DFT results

With HSE06 hybrid DFT, we obtain for antisite barium on the zirconium sublattice in cubic perovskite barium zirconium oxide a transition level above valence band (0/-2) of 1.46 eV and a transition level below conduction band (0/-2) of 3.23 eV. With r2SCAN with HSE06 band edges, we obtain for interstitial Mg in SrMgSi (Pnma) (remark: further charges may be stable) a transition level above valence band (+2/+1) of 0.32 eV, a transition level below conduction band (+2/+1) of 0.03 eV, a transition level above valence band (+1/0) of 0.35 eV and a transition level below conduction band (+1/0) of 0.01 eV. With r2SCAN meta-GGA, we obtain for the calcite-type gallium orthoborate(10-11) surface (R-3c, No. 167) (terminated by half a layer of BO, with O beneath, from the bulk band edges) an electron affinity of 3.25 eV. With HSE06 hybrid DFT, we obtain for the GaNi2Ti2Sb(001) surface (I-42d, No. 122) (terminated by 2 Ni, with Ti beneath, from the bulk band edges) an ionization energy of 4.48 eV.